First-principles data

Formula & Symmetry & Method & m$_e$* [m0] \\
\hline
CdSbTe2Cl & C2/m & r²SCAN & 0.21 \\
monoclinic Sr$_2$YBiO$_2$Te$_3$ & Cm, No. 8 & PBEsol & 0.59 \\